Calculated properties

When the band of the Si-H stretch of SiH bonded to Ge and two Si (one mode per cell) at the reacting site after the step SiHCl3(g) → SiHCl2* + Cl* (at two bonded surface atoms (bare Ge and bare Ge)) on otherwise hydrogen-covered silicon (110) face (supercell cross-section 1.3 nm²) is calculated with DFT (PBEsol) (remark: the product may have lower forms), the band position (harmonic approximation) is 2110 cm-1.

We ran HSE06 (partly with r2SCAN force constants) + T-matrix on As at the O position (As_{O}) in ZnInGaO4 (R3m, #160) (ordered model, neutral defect with 1 unpaired electron, O site with 1 Ga and 3 Zn nearest neighbors) (remark: not checked against measurements; leaves out scattering by the defect's spin or reorientation; the real, disordered material conducts heat much less well) and found that its lowest resonant phonon-scattering frequency, sharp or broad, from the scattering phase shifts is 1.8 THz.

When an O atom (bonded to 2 Si at 1.61 to 1.65 Å with an angle of 148°; 2.2 Å from the defect's centre; 1.1 Å into the amorphous SiO2 from the Si/SiO2 interface at the channel's upper face) at an O vacancy (charge 0; 0.1 Å into the amorphous SiO2 from the Si/SiO2 interface at the channel's upper face) in a stack of Si(001)/SiO2/Hf0.5Zr0.5O2 stack is calculated with r2SCAN ΔSCF on HSE06 geometries (remark: atoms' shifts narrowly missed their lab check; one small model of the interface), the ΔBE of O 1s (reference: mean line inside the a-SiO2 on top of the channel, defect absent) is -0.62 eV.

When an ordered monolayer of the phosphonic acid C11H26NO3P (R-PO(OH)2 → RPO3H* + H*, R = 11-aminoundecyl, H* on a surface anion) on bare monoclinic HfO2(001) substrate (3.79 molecules/nm², 1 per cell) is calculated with r2SCAN+rVV10 on rev-vdW-DF2 geometries (remark: not checked against measurements; the surface may rebuild to a lower form), the energy change per molecule on reaction of the gas with the uncoated surface (negative if energy is released) is -4.78 eV.

When gaseous Sc(NH2NH)CpCl is calculated with ωB97X-D3(BJ), the dipole moment is 4.98 D.

When the oxygen vacancy with 2 neighboring O replaced by 2 N near the interface between amorphous SiO2 and amorphous InGaZnO4 (model 2) (d_int = 1.3 Å (in a-InGaZnO4, from interface #2)) is calculated with TASK (remark: one site in one model; a metastable level in HSE06; a nearby site is lower; a lower state of another sort isn't counted; the defect moves or rebonds away from this site; includes a wider rearrangement of the stack; an unsure charge correction; a broken-symmetry spin state; the same calculation in HSE06 missed its lab check), the +5/+4 trap level above the valence band edge of amorphous InGaZnO4 is 1.34 eV and the +4/+3 trap level above the valence band edge of amorphous InGaZnO4 is 1.10 eV.

We ran DD-r2SCAN on C at the O position (C_{O}) in tetragonal rutile SnO2 (total magnetization 0 μB (charge +4) and 1 μB (charge +3), defect in a metastable atomic configuration at charges +4 and +3) (remark: it has rearranged away from the named sites; one charge is never the lowest (negative U); the same atoms are lower as another defect; an unsure charge correction; from an extrapolated curve; such barriers missed their lab check, and real ones can be far lower) and found that its classical electron capture barrier at charge +4 from the configuration coordinate diagram is 0.01 eV, its Marcus barrier for electron capture in charge state +4 is 0.01 eV and its Marcus activation energy for hole capture by the defect in charge state +3 is 0.18 eV.

We ran r2SCAN-D4//ωB97X-D3(BJ) on the gas-phase formation of Ni(CH2CHCH2)(PH2) and CH3CHCH2 from Ni(CH2CHCH2)2 and PH3 by protonolysis (remark: the same calculation in ωB97M-V missed its lab check on activation energies; the saddle lies below the separated products) and found that its enthalpy barrier at 298 K with respect to the free reactants on the singlet potential energy surface is 59.2 kJ mol⁻¹.

We ran DFT (PBEsol) on randomly placed Ir atoms on Ni sites in NiAl (Pm-3m) (2.8 per 100 lattice sites, or 6% of the Ni sites) and found that its shortest Ir–Ir distance is 2.91 Å, its d_min(Ir–Ni) is 2.81 Å, its d_min(Ir–Al) is 2.50 Å, its shortest Ni–Ni distance is 2.81 Å, its d_min(Ni–Al) is 2.43 Å and its shortest Al–Al distance is 2.78 Å.

We ran HSE06 on r2SCAN geometries on GaN (P63mc) with Sn on 6.25% of the N sites (2.7×10²¹ cm⁻³) (periodic array of neutral dopants, at the undoped r2SCAN lattice, no spin-orbit coupling) (remark: not checked against measurements) and found that its theoretical band center of the lowest spin-majority impurity band in the band gap, measured from the valence band maximum is 1.01 eV, its theoretical bottom of the lowest majority-spin impurity band in the gap, above the valence band edge is 0.72 eV, its theoretical upper edge of the lowest impurity band for majority spin in the forbidden gap relative to the valence-band top is 1.34 eV, its occupancy of the lowest majority-spin impurity band in the band gap is 100 %, its PDOS weight on Sn of the lowest majority-spin in-gap impurity state is 37 % and its Sn-neighbor weight of the lowest impurity band in the majority-spin gap is 32 %.

When the P–Mg complex (P_{Si}–Mg_{Si}) in 4H-SiC (P63mc, #186) (4H polytype, charge 0, spin 1/2, on the quasi-cubic site of Si and the quasi-cubic site of Si, about C1 symmetry, nucleus: Si with 4 C at 1.85 to 1.91 Å, 1.85 Å from the atom with the most spin) is calculated with HSE06 hybrid DFT (remark: the isotropic part lacks core polarization), the isotropic hyperfine constant a(²⁹Si) is 30.6 MHz and the axial component b of the ²⁹Si hyperfine tensor (A∥ = a + 2b) is 0.67 MHz.

We ran CCSD(T)//ωB97X-D3(BJ) on gaseous SF4Br (name: bromotetrafluorosulfur) (remark: not checked against measurements; a species has a lower, rearranged form; the neutral has a lower form; this method's vertical and adiabatic electronic energies are in an impossible order, so at least one is poor) and found that its adiabatic EA is 4.88 eV.

We ran HISS on the Sn–S complex (Sn_{Si}–S_{O}) in low quartz (SiO2) (M_tot = 1 μ_B at q = +3, M_tot = 0 μ_B at q = +2, metastable state at q = +2) (remark: it has rearranged away from the named sites; one charge is never the lowest (negative U); an unsure charge correction; such values missed their lab check) and found that its vertical emission energy for recombination of a conduction band electron with the defect in charge state +3 is 5.18 eV, its vertical absorption energy for exciting an electron from the defect at charge +2 to the conduction band is 8.38 eV, its Eem^vert (h⁺ capture, initial q = +2) is 0.59 eV and its vertical photoionization energy for hole emission from charge state +3 is 3.80 eV.

When the Ti–Mg complex (Ti_{Si}–Mg_{Si}) in beta-Si3N4 (charge -1, spin 1/2, about C1 symmetry, nucleus: Mg with 4 N at 1.93 to 2.02 Å, part of the defect, 2.02 Å from the atom with the most spin) is calculated with HSE06 hybrid DFT (remark: the isotropic part lacks core polarization), the isotropic HFCC of magnesium-25 is 2.75 MHz and the anisotropic ²⁵Mg hyperfine coupling constant b (A∥ = a + 2b) is -0.17 MHz.

When the Ti–N complex (Ti_{In}–N_{O}) in cubic In2O3 (charge +3, spin 1/2, on the In site with 6 O at a mean 2.19 Å, about C1 symmetry, nucleus: N with 1 O at 1.34 Å, 1 Ti at 1.97 Å and 1 In at 2.52 Å, part of the defect and with the most spin) is calculated with r2SCAN on HSE06 geometries (remark: in a test radical the isotropic part was over 25% off the all-electron value), the a_iso(¹⁴N) is 41.5 MHz and the dipolar hyperfine coupling T of ¹⁴N (A∥ = A_iso + 2T) is 32.4 MHz.

When an In atom (bonded to 6 O; 3.75 Å from the defect) at an O vacancy holding one H (charge +1; as H on metal; the missing O was bonded to 1 In and 3 Zn; nearest metals Zn at 1.7 Å, Zn at 2.0 Å, Zn at 2.3 Å, In at 2.8 Å and In at 3.1 Å) in a-InZnO (In:Zn = 1:2) is calculated with HSE06 on r2SCAN geometries (remark: such values missed their lab check, which had only other elements; a learned potential made the glass; includes a lasting rearrangement of the glass), the C_Q (e²qQ/h) of ¹¹⁵In is -135 MHz.